Calculated properties

CuTiF6 [C2/c]
functional: r2SCAN shifted to the HSE06 gap
refractive index at 589 nm normal to the bc plane: 1.58
n_b(589 nm): 1.61
refractive index along the c axis at 589 nm: 1.61

SrAgBiS3 [#11]
functional: r2SCAN shifted to the HSE06 gap with spin–orbit coupling
refractive index at 589 nm normal to the bc plane: 3.21
refractive index along the c axis at 589 nm: 3.39
n_b(589 nm): 3.40

Rb3BrF2 [#71]
functional: r2SCAN+rVV10 shifted to the HSE06 gap
refractive index along the a axis at 589 nm: 1.53
n_b(589 nm): 1.53
refractive index along the c axis at 589 nm: 1.52

K2Dy(CO3)(PO4) [#11]
functional: r2SCAN shifted to the HSE06 gap
n_b(589 nm): 1.51
n (λ = 589 nm, E at 15° to a): 1.56
principal refractive index at 589 nm (axis inclined 15° to c): 1.58

CaLa2CoO6 [P21/c]
functional: r2SCAN+U shifted to the HSE06 gap
principal refractive index at 589 nm (axis inclined 51° to c): 2.34
n_b(589 nm): 2.37
n (λ = 589 nm, E at 16° to a): 2.37

C28H24N6 [#2]
functional: r2SCAN+rVV10 shifted to the HSE06 gap
principal refractive index at 589 nm (axis inclined 65° to c): 1.63
n (λ = 589 nm, E at 33° to a): 1.90
index of refraction at 27° to the b-axis for a wavelength of 589 nm: 2.19

LaFeO4 [#141]
functional: r2SCAN+U shifted to the HSE06 gap
ordinary index n_o at 589 nm (E ⊥ c): 3.03
refractive index along the c axis at 589 nm: 3.44

In2PoS2 [#109]
functional: r2SCAN+rVV10 shifted to the HSE06 gap
ordinary index n_o at 589 nm (E ⊥ c): 2.93
refractive index along the c axis at 589 nm: 2.89

LiMn2GeO6 [#1]
functional: r2SCAN+U shifted to the HSE06 gap
principal refractive index at 589 nm approximately along b*: 2.36
principal refractive index at 589 nm (axis inclined 19° to c): 2.52
n (λ = 589 nm, E at 19° to a): 2.58

Rb3Y3NpTe8 [R-3m]
functional: r2SCAN+rVV10 shifted to the HSE06 gap
ordinary index n_o at 589 nm (E ⊥ c): 3.31
refractive index along the c axis at 589 nm: 2.46

Mo2OF8 [#12]
functional: r2SCAN+U+rVV10 shifted to the HSE06 gap
principal refractive index at 589 nm (axis inclined 20° to c): 1.50
n (λ = 589 nm, E at 21° to a): 1.77
n_b(589 nm): 1.79

Ac2MnSnO6 [C2/m]
functional: r2SCAN+U shifted to the HSE06 gap
refractive index at 589 nm normal to the bc plane: 2.08
index of refraction at 3° to the b-axis for a wavelength of 589 nm: 2.08
principal refractive index at 589 nm (axis inclined 3° to c): 2.12

CsMnSbCl6 [#149]
functional: r2SCAN+U+rVV10 shifted to the HSE06 gap
ordinary index n_o at 589 nm (E ⊥ c): 1.90
refractive index along the c axis at 589 nm: 1.86

Na2CuMnCl6 [#1]
functional: r2SCAN+U shifted to the HSE06 gap
n (λ = 589 nm, E at 69° to a): 1.67
principal refractive index at 589 nm (axis inclined 25° to c): 1.81
index of refraction at 30° to the b-axis for a wavelength of 589 nm: 2.00

Rb2LiGeBr5 [#36]
functional: r2SCAN+rVV10 shifted to the HSE06 gap
refractive index along the a axis at 589 nm: 2.02
n_b(589 nm): 1.98
refractive index along the c axis at 589 nm: 1.95

In6MoO12 [#148]
functional: r2SCAN shifted to the HSE06 gap
ordinary index n_o at 589 nm (E ⊥ c): 2.34
refractive index along the c axis at 589 nm: 2.26

C6H16CoN10O8 [#2]
functional: r2SCAN+rVV10 shifted to the HSE06 gap
index of refraction at 24° to the b-axis for a wavelength of 589 nm: 1.51
n (λ = 589 nm, E at 45° to a): 1.64
index of refraction at 589 nm along another principal axis inclined at 45° to a: 1.72

KYHgSe3 [#63]
functional: r2SCAN+rVV10 shifted to the HSE06 gap
refractive index along the a axis at 589 nm: 2.74
n_b(589 nm): 2.59
refractive index along the c axis at 589 nm: 2.83

CsRb3Os2O8 [#164]
functional: r2SCAN shifted to the HSE06 gap
ordinary index n_o at 589 nm (E ⊥ c): 1.85
refractive index along the c axis at 589 nm: 1.87

Hg(SeH)Br [#8]
functional: r2SCAN+rVV10 shifted to the HSE06 gap
principal refractive index at 589 nm (axis inclined 23° to c): 2.17
n (λ = 589 nm, E at 57° to a): 2.66
n_b(589 nm): 3.03

RbNiCr2O8 [#147]
functional: r2SCAN+U shifted to the HSE06 gap
ordinary index n_o at 589 nm (E ⊥ c): 2.60
refractive index along the c axis at 589 nm: 2.31

Ca3BiSb [#59]
functional: r2SCAN+rVV10 shifted to the HSE06 gap
refractive index along the a axis at 589 nm: 4.09
n_b(589 nm): 4.19
refractive index along the c axis at 589 nm: 4.31

Ag3BeF5 [I4/mcm]
functional: r2SCAN shifted to the HSE06 gap
ordinary index n_o at 589 nm (E ⊥ c): 1.75
refractive index along the c axis at 589 nm: 1.72

Ac3MnGa2O9 [#12]
functional: r2SCAN+U shifted to the HSE06 gap
principal refractive index at 589 nm (axis inclined 21° to c): 2.12
n_b(589 nm): 2.18
n (λ = 589 nm, E at 22° to a): 2.25

C3H5KN2O5 [#58]
functional: r2SCAN+rVV10 shifted to the HSE06 gap
refractive index along the a axis at 589 nm: 1.62
n_b(589 nm): 1.77
refractive index along the c axis at 589 nm: 1.44

C26H28Cl2CuN4Se4 [#2]
functional: r2SCAN+rVV10 shifted to the HSE06 gap
index of refraction at 18° to the b-axis for a wavelength of 589 nm: 1.76
n (λ = 589 nm, E at 47° to a): 1.88
principal refractive index at 589 nm (axis inclined 31° to c): 1.96

AcTaS4 [I41/amd]
functional: r2SCAN+rVV10 shifted to the HSE06 gap
ordinary index n_o at 589 nm (E ⊥ c): 2.44
refractive index along the c axis at 589 nm: 2.63

Cs2NaCl3 [#63]
functional: r2SCAN+rVV10 shifted to the HSE06 gap
refractive index along the a axis at 589 nm: 1.63
n_b(589 nm): 1.63
refractive index along the c axis at 589 nm: 1.62

Na2Zr(OH)6 [#147]
functional: r2SCAN+rVV10 shifted to the HSE06 gap
ordinary index n_o at 589 nm (E ⊥ c): 1.63
refractive index along the c axis at 589 nm: 1.66

FrH2 [#12]
functional: r2SCAN+rVV10 shifted to the HSE06 gap
principal refractive index at 589 nm (axis inclined 18° to c): 1.77
n_b(589 nm): 1.78
n (λ = 589 nm, E at 22° to a): 1.82

Rb2AgVBr6 [#12]
functional: r2SCAN+U+rVV10 shifted to the HSE06 gap
n (λ = 589 nm, E at 3° to a): 2.00
n_b(589 nm): 2.01
refractive index at 589 nm approximately along c*: 2.37

Tl3GeF7 [#8]
functional: r2SCAN+rVV10 shifted to the HSE06 gap
refractive index at 589 nm normal to the bc plane: 1.77
n_b(589 nm): 1.82
refractive index along the c axis at 589 nm: 1.85